decomposition of adsorbed CCO to adsorbed CO and adsorbed atomic carbon on the Mo(111) surface; harmonic transition-state theory on r²SCAN+rVV10//rev-vdW-DF2 (remark: the same calculation in rev-vdW-DF2 missed its lab check on barriers); log10(k<sub>f</sub>/s⁻¹) at 200 °C 5.5; log10(k<sub>f</sub>/s⁻¹) at 300 °C 6.9; log10(k<sub>f</sub>/s⁻¹) at 400 °C 7.8; log10(k<sub>rev</sub>/s⁻¹) at 300 °C, per site at unit coverages 11.4
Langmuir–Hinshelwood reaction between MoO<sub>2</sub>(NH<sub>2</sub>)Cl<sub>2</sub>* and H* giving MoO<sub>2</sub>(NH<sub>2</sub>)Cl* and HCl* on Mo/N-terminated beta-Mo<sub>2</sub>N(001); harmonic transition-state theory on rev-vdW-DF2 (remark: this method missed its lab check on barriers; close to its periodic image, so may depend on the cell's size; only an estimate, as no saddle converged); log10 of the forward rate constant in s⁻¹ at 200 °C, per site at unit coverages -3.8; log10 of the forward rate constant in s⁻¹ at 300 °C, per site at unit coverages -0.6; log10 of the forward rate constant in s⁻¹ at 400 °C, per site at unit coverages 1.6; log10(k<sub>rev</sub>/s⁻¹) at 300 °C, per site at unit coverages 5.9
decomposition of surface-bound CH<sub>2</sub>CHCHCH to surface-bound CH<sub>2</sub>CHCHC and hydrogen adatom on Rh(111); harmonic transition-state theory on rev-vdW-DF2 (remark: this method missed its lab check on barriers); log10(k<sub>f</sub>/s⁻¹) at 200 °C 10.1; log10(k<sub>f</sub>/s⁻¹) at 300 °C 10.7; log10(k<sub>f</sub>/s⁻¹) at 400 °C 11.1; log10(k<sub>rev</sub>/s⁻¹) at 300 °C, per site at unit coverages 8.3
reaction TiI4* + Si* → TiI3* + SiI* on Si/Ti-terminated C54-TiSi2(131) (axes a < b < c); harmonic transition-state theory on rev-vdW-DF2 (remark: this method missed its lab check on barriers; close to its periodic image, so may depend on the cell's size); log10 of the forward rate constant in s⁻¹ at 200 °C, per site at unit coverages 0.2; log10 of the forward rate constant in s⁻¹ at 300 °C, per site at unit coverages 2.3; log10 of the forward rate constant in s⁻¹ at 400 °C, per site at unit coverages 3.8
bond scission of adsorbed SiClCH3 that gives SiCH3* and Cl* on cobalt (0001); harmonic transition-state theory on rev-vdW-DF2 (remark: this method missed its lab check on barriers); log10(k<sub>f</sub>/s⁻¹) at 200 °C 11.8; log10(k<sub>f</sub>/s⁻¹) at 300 °C 11.9; log10(k<sub>f</sub>/s⁻¹) at 400 °C 12.0; log10(k<sub>rev</sub>/s⁻¹) at 300 °C, per site at unit coverages 7.2
reaction MeCpH* → (MeCp)* + H* on Ir(111), MeCpH: 1-methylcyclopentadiene; harmonic transition-state theory on optB88-vdW//rev-vdW-DF2 (remark: the same calculation in rev-vdW-DF2 missed its lab check on barriers); log10(k<sub>f</sub>/s⁻¹) at 200 °C 6.8; log10(k<sub>f</sub>/s⁻¹) at 300 °C 8.0; log10(k<sub>f</sub>/s⁻¹) at 400 °C 8.8; log10(k<sub>rev</sub>/s⁻¹) at 300 °C, per site at unit coverages 4.3; log10 γ at 300 °C, γ = reaction probability per gas-surface collision 0.0
surface reaction Al(N(CH<sub>3</sub>)<sub>2</sub>)Br(ads) → AlBr(ads) + N(CH<sub>3</sub>)<sub>2</sub>(ads) on aluminum-terminated Al<sub>3</sub>Ta(110); harmonic transition-state theory on RPBE//rev-vdW-DF2; log10(k<sub>f</sub>/s⁻¹) at 200 °C 1.9; log10(k<sub>f</sub>/s⁻¹) at 300 °C 3.9; log10(k<sub>f</sub>/s⁻¹) at 400 °C 5.3
Ru(10-11): cyclo[C(CHC)CH(O)CHCHCHCH]* → cyclo[C(CHC)CH(O)CHCCHCH]* + H*; harmonic transition-state theory on RPBE//rev-vdW-DF2; log10(k<sub>f</sub>/s⁻¹) at 200 °C 7.8; log10(k<sub>f</sub>/s⁻¹) at 300 °C 8.7; log10(k<sub>f</sub>/s⁻¹) at 400 °C 9.4; log10(k<sub>rev</sub>/s⁻¹) at 300 °C, per site at unit coverages 7.1
the reaction SiH2F* → SiHF* + H* on Si-terminated hexagonal MoSi2(10-11); harmonic transition-state theory on r²SCAN+rVV10//rev-vdW-DF2 (remark: the same calculation in rev-vdW-DF2 missed its lab check on barriers; the surface itself rearranges; a pose with a barely broken bond is lower); log10(k<sub>f</sub>/s⁻¹) at 200 °C 12.8; log10(k<sub>f</sub>/s⁻¹) at 300 °C 12.8; log10(k<sub>f</sub>/s⁻¹) at 400 °C 12.9
surface reaction CH<sub>2</sub>NH<sub>2</sub>(a) → CH<sub>2</sub>NH(a) + H(a) on the Si termination of HfSi(210) (unit cell axes b < c < a); harmonic transition-state theory on rev-vdW-DF2 (remark: this method missed its lab check on barriers); log10(k<sub>f</sub>/s⁻¹) at 200 °C 3.4; log10(k<sub>f</sub>/s⁻¹) at 300 °C 5.0; log10(k<sub>f</sub>/s⁻¹) at 400 °C 6.2; log10(k<sub>rev</sub>/s⁻¹) at 300 °C, per site at unit coverages 2.7
the reaction Ti(NH)Br3* → TiBr3* + NH* on N/Ti-terminated TiN(100); harmonic transition-state theory on RPBE//rev-vdW-DF2; log10(k<sub>f</sub>/s⁻¹) at 200 °C -13.1; log10(k<sub>f</sub>/s⁻¹) at 300 °C -8.4; log10(k<sub>f</sub>/s⁻¹) at 400 °C -5.1; log10(k<sub>rev</sub>/s⁻¹) at 300 °C, per site at unit coverages 5.0
the reaction CH3C(CH2)CH3* → CH3C(CH)CH3* + H* on Al-terminated Al3Ti(110); harmonic transition-state theory on RPBE//rev-vdW-DF2 (remark: the surface itself rearranges; the reactant is unbound in this method, so this means little); log10(k<sub>f</sub>/s⁻¹) at 200 °C -3.8; log10(k<sub>f</sub>/s⁻¹) at 300 °C -1.2; log10(k<sub>f</sub>/s⁻¹) at 400 °C 0.6
splitting of adsorbed Al(CH<sub>3</sub>CH(CH<sub>2</sub>)CH<sub>3</sub>)2Cl into surface-bound Al(CH<sub>3</sub>CH(CH<sub>2</sub>)CH<sub>3</sub>)2 and one chlorine adatom on the aluminum-terminated (100) face of RuAl; harmonic transition-state theory on optB88-vdW//rev-vdW-DF2 (remark: the same calculation in rev-vdW-DF2 missed its lab check on barriers); log10(k<sub>f</sub>/s⁻¹) at 200 °C 8.2; log10(k<sub>f</sub>/s⁻¹) at 300 °C 9.0; log10(k<sub>f</sub>/s⁻¹) at 400 °C 9.6; log10(k<sub>rev</sub>/s⁻¹) at 300 °C, per site at unit coverages 12.0; log10 γ at 300 °C, γ = reaction probability per gas-surface collision 0.0
I atom transfer from adsorbed SiClI<sub>2</sub> to the Si-terminated (112) surface of tetragonal WSi<sub>2</sub>, leaving SiClI*; harmonic transition-state theory on RPBE//rev-vdW-DF2; log10(k<sub>f</sub>/s⁻¹) at 200 °C 9.4; log10(k<sub>f</sub>/s⁻¹) at 300 °C 9.9; log10(k<sub>f</sub>/s⁻¹) at 400 °C 10.3; log10(k<sub>rev</sub>/s⁻¹) at 300 °C, per site at unit coverages 6.5
SiI<sub>2</sub>OC(CH<sub>3</sub>)(CHC(CH<sub>3</sub>)(O))(a) fragmentation to acac(a) + SiI<sub>2</sub>(a) on (011)-oriented PtSi with a terminating layer of Si (axes chosen so that b < a < c), acac: acetylacetonate; harmonic transition-state theory on rev-vdW-DF2 (remark: this method missed its lab check on barriers; a much lower path may exist); log10(k<sub>f</sub>/s⁻¹) at 200 °C -2.8; log10(k<sub>f</sub>/s⁻¹) at 300 °C 0.2; log10(k<sub>f</sub>/s⁻¹) at 400 °C 2.3; log10(k<sub>rev</sub>/s⁻¹) at 300 °C, per site at unit coverages 4.8
reaction Al(N(CH3)2)2(EtCp)* → Al(N(CH3)2)2* + (EtCp)* on Al/Co-terminated CoAl(110); harmonic transition-state theory on optB88-vdW//rev-vdW-DF2 (remark: the same calculation in rev-vdW-DF2 missed its lab check on barriers); log10(k<sub>f</sub>/s⁻¹) at 200 °C 9.6; log10(k<sub>f</sub>/s⁻¹) at 300 °C 10.3; log10(k<sub>f</sub>/s⁻¹) at 400 °C 10.9; log10(k<sub>rev</sub>/s⁻¹) at 300 °C, per site at unit coverages 6.3; log10 γ at 300 °C, γ = reaction probability per gas-surface collision 0.0
decomposition of surface-bound WO<sub>2</sub>Cl to surface-bound WO<sub>2</sub> and chlorine adatom on W(110); harmonic transition-state theory on optB88-vdW//rev-vdW-DF2 (remark: the same calculation in rev-vdW-DF2 missed its lab check on barriers); log10(k<sub>f</sub>/s⁻¹) at 200 °C 7.8; log10(k<sub>f</sub>/s⁻¹) at 300 °C 8.6; log10(k<sub>f</sub>/s⁻¹) at 400 °C 9.2; log10(k<sub>rev</sub>/s⁻¹) at 300 °C, per site at unit coverages 4.8
reaction Co(iPr-amd)2* → Co(CH3CH(CH3)NC(CH3)NC(CH3)CH3)(iPr-amd)* + H* on Co/Si-terminated CoSi(100), iPr-amd: N,N'-diisopropylacetamidinate; harmonic transition-state theory on rev-vdW-DF2 (remark: this method missed its lab check on barriers; close to its periodic image, so may depend on the cell's size); log10(k<sub>f</sub>/s⁻¹) at 200 °C 6.0; log10(k<sub>f</sub>/s⁻¹) at 300 °C 7.2; log10(k<sub>f</sub>/s⁻¹) at 400 °C 8.1
reaction AlH(Cp)* → Al(Cp)* + H* on Al-terminated θ-CuAl2(001); harmonic transition-state theory on RPBE//rev-vdW-DF2; log10(k<sub>f</sub>/s⁻¹) at 200 °C 9.9; log10(k<sub>f</sub>/s⁻¹) at 300 °C 10.4; log10(k<sub>f</sub>/s⁻¹) at 400 °C 10.8; log10(k<sub>rev</sub>/s⁻¹) at 300 °C, per site at unit coverages 11.6
surface reaction CH<sub>3</sub>N(a) → CH<sub>2</sub>N(a) + H(a) on the Si termination of TiSi(210) (unit cell axes b < c < a); harmonic transition-state theory on r²SCAN+rVV10//rev-vdW-DF2 (remark: the same calculation in rev-vdW-DF2 missed its lab check on barriers); log10(k<sub>f</sub>/s⁻¹) at 200 °C 5.0; log10(k<sub>f</sub>/s⁻¹) at 300 °C 6.3; log10(k<sub>f</sub>/s⁻¹) at 400 °C 7.2; log10(k<sub>rev</sub>/s⁻¹) at 300 °C, per site at unit coverages 10.9
Ta(NH<sub>3</sub>)Cl<sub>5</sub>(ads) → TaCl<sub>5</sub>(ads) + NH<sub>3</sub>(ads) on ε-TaN(10-11) (N termination); harmonic transition-state theory on RPBE//rev-vdW-DF2 (remark: the barrier may be far too high, as the path may not begin at the reactant's lowest pose; only an estimate, as no saddle converged); log10(k<sub>f</sub>/s⁻¹) at 200 °C 5.3; log10(k<sub>f</sub>/s⁻¹) at 300 °C 6.6; log10(k<sub>f</sub>/s⁻¹) at 400 °C 7.5; log10(k<sub>rev</sub>/s⁻¹) at 300 °C, per site at unit coverages -2.2
the reaction CH3C(CH2)NCHC* → CH3C(CH)NCHC* + H* on Si-terminated CoSi2(111); harmonic transition-state theory on RPBE//rev-vdW-DF2; log10(k<sub>f</sub>/s⁻¹) at 200 °C 11.5; log10(k<sub>f</sub>/s⁻¹) at 300 °C 11.8; log10(k<sub>f</sub>/s⁻¹) at 400 °C 12.1; log10(k<sub>rev</sub>/s⁻¹) at 300 °C, per site at unit coverages 7.3
dissociation of adsorbed cyclo[C(CH<sub>2</sub>CH<sub>3</sub>)(SiCl<sub>3</sub>)CHCHCHCH] into adsorbed EtCp and SiCl<sub>3</sub> on the Si-terminated IrSi(011) surface (lattice parameters b < a < c); harmonic transition-state theory on RPBE//rev-vdW-DF2 (remark: only an estimate, as no saddle converged); log10(k<sub>f</sub>/s⁻¹) at 200 °C -0.6; log10(k<sub>f</sub>/s⁻¹) at 300 °C 2.1; log10(k<sub>f</sub>/s⁻¹) at 400 °C 4.1; log10(k<sub>rev</sub>/s⁻¹) at 300 °C, per site at unit coverages -7.2; log10 γ at 300 °C, γ = reaction probability per gas-surface collision -17.3
elementary step HCOOH* + Cl* → HCOO* + HCl* on Cu(111); harmonic transition-state theory on r²SCAN+rVV10//rev-vdW-DF2 (remark: the same calculation in rev-vdW-DF2 missed its lab check on barriers); log10 of the forward rate constant in s⁻¹ at 200 °C, per site at unit coverages 4.8; log10 of the forward rate constant in s⁻¹ at 300 °C, per site at unit coverages 6.3; log10 of the forward rate constant in s⁻¹ at 400 °C, per site at unit coverages 7.3; log10(k<sub>rev</sub>/s⁻¹) at 300 °C, per site at unit coverages 12.0
CH<sub>3</sub>OH_ad → CH<sub>3</sub>O_ad + H_ad on Al-terminated γ-TiAl (110); harmonic transition-state theory on r²SCAN+rVV10//rev-vdW-DF2 (remark: the same calculation in rev-vdW-DF2 missed its lab check on barriers; the slab's lower magnetic state isn't used); log10(k<sub>f</sub>/s⁻¹) at 200 °C 10.2; log10(k<sub>f</sub>/s⁻¹) at 300 °C 10.7; log10(k<sub>f</sub>/s⁻¹) at 400 °C 11.0; log10(k<sub>rev</sub>/s⁻¹) at 300 °C, per site at unit coverages -0.8; log10 γ at 300 °C, γ = reaction probability per gas-surface collision 0.0
the reaction Nb(CH2)(CH3)2Cl2* → Nb(CH3)2Cl2* + CH2* on Si-terminated NbSi2(10-12); harmonic transition-state theory on rev-vdW-DF2 (remark: this method missed its lab check on barriers; a bond is so stretched that an adsorbate may be little more than its pieces; the barrier may be far too high, as the path may not begin at the reactant's lowest pose); log10(k<sub>f</sub>/s⁻¹) at 200 °C -0.4; log10(k<sub>f</sub>/s⁻¹) at 300 °C 2.0; log10(k<sub>f</sub>/s⁻¹) at 400 °C 3.6
fragmentation of surface-bound SiClN(C(CH<sub>3</sub>)(NCH(CH<sub>3</sub>)<sub>2</sub>))(CH(CH<sub>3</sub>)<sub>2</sub>) into the adsorbates N,N'-diisopropylacetamidinate and SiCl on the nickel/silicon-terminated (111) face of NiSi, iPr-amd: N,N'-diisopropylacetamidinate; harmonic transition-state theory on optB88-vdW//rev-vdW-DF2 (remark: the same calculation in rev-vdW-DF2 missed its lab check on barriers; the surface itself rearranges); log10(k<sub>f</sub>/s⁻¹) at 200 °C 5.0; log10(k<sub>f</sub>/s⁻¹) at 300 °C 6.6; log10(k<sub>f</sub>/s⁻¹) at 400 °C 7.7
SiF<sub>2</sub>* -> SiF* + F* on RhSi(011) with the MnP structure, Si-terminated, in the b < a < c setting; harmonic transition-state theory on r²SCAN+rVV10//rev-vdW-DF2 (remark: the same calculation in rev-vdW-DF2 missed its lab check on barriers); log10(k<sub>f</sub>/s⁻¹) at 200 °C 6.5; log10(k<sub>f</sub>/s⁻¹) at 300 °C 7.6; log10(k<sub>f</sub>/s⁻¹) at 400 °C 8.3; log10(k<sub>rev</sub>/s⁻¹) at 300 °C, per site at unit coverages 9.0; log10 γ at 300 °C, γ = reaction probability per gas-surface collision 0.0
the reaction Ni(CH2CHCH2)(Cp)* → Ni(Cp)* + CH2CHCH2* on Al/Ni-terminated NiAl(110) precovered with 12.8 Al per nm², 0.94 nm² cell; harmonic transition-state theory on r²SCAN+rVV10//rev-vdW-DF2 (remark: the same calculation in rev-vdW-DF2 missed its lab check on clean surfaces' barriers; DFT didn't follow the whole path; may be too fast, as any rise to the separated fragments isn't counted); log10(k<sub>f</sub>/s⁻¹) at 200 °C 8.0; log10(k<sub>f</sub>/s⁻¹) at 300 °C 8.9; log10(k<sub>f</sub>/s⁻¹) at 400 °C 9.6; log10 γ at 300 °C, γ = reaction probability per gas-surface collision -2.0
surface reaction CHC(C)C_ads → CCC_ads + CH_ads over Ni(111); harmonic transition-state theory on r²SCAN+rVV10//rev-vdW-DF2 (remark: the same calculation in rev-vdW-DF2 missed its lab check on barriers); log10(k<sub>f</sub>/s⁻¹) at 200 °C 10.0; log10(k<sub>f</sub>/s⁻¹) at 300 °C 10.6; log10(k<sub>f</sub>/s⁻¹) at 400 °C 11.1; log10(k<sub>rev</sub>/s⁻¹) at 300 °C, per site at unit coverages 5.1
the reaction cyclo[CH(SiH3)CHCHCHCH]* → (Cp)* + SiH3* on Ru/Si-terminated CsCl-type RuSi(110); harmonic transition-state theory on RPBE//rev-vdW-DF2 (remark: it probably has a faster way to split); log10(k<sub>f</sub>/s⁻¹) at 200 °C 5.0; log10(k<sub>f</sub>/s⁻¹) at 300 °C 6.7; log10(k<sub>f</sub>/s⁻¹) at 400 °C 7.8; log10(k<sub>rev</sub>/s⁻¹) at 300 °C, per site at unit coverages 7.3; log10 γ at 300 °C, γ = reaction probability per gas-surface collision -6.4
dissociation of adsorbed CH<sub>2</sub>N into HCN* and H* on Si-terminated TaSi<sub>2</sub>(10-12); harmonic transition-state theory on optB88-vdW//rev-vdW-DF2 (remark: the same calculation in rev-vdW-DF2 missed its lab check on barriers; the surface itself rearranges); log10(k<sub>f</sub>/s⁻¹) at 200 °C -1.0; log10(k<sub>f</sub>/s⁻¹) at 300 °C 1.5; log10(k<sub>f</sub>/s⁻¹) at 400 °C 3.3; log10(k<sub>rev</sub>/s⁻¹) at 300 °C, per site at unit coverages 3.8